Calculated properties

Within r2SCAN molecular dynamics, the recoil ejection of O from the surface of non-crystalline Al$_{2}$O$_{3}$ with F, in reconstructed form (PKA: O with 2 O–Al bonds to the surface, depth from topmost atom: 2.28 Å, E$_{PKA}$ = 10.96 eV, direction: outward normal, cell: 1.11 nm², temperature: 0 K, one trajectory) (remark: a learned potential made the glass) is found to have an outward z-displacement of O at time 4.78 fs of 0.54 Å, an outward z-displacement of O at time 10.21 fs of 1.07 Å, an outward z-displacement of O at time 15.92 fs of 1.50 Å, an outward z-displacement of O at time 25.48 fs of 2.02 Å, an outward z-displacement of O at time 38.09 fs of 2.52 Å and an outward z-displacement of O at time 57.62 fs of 3.04 Å.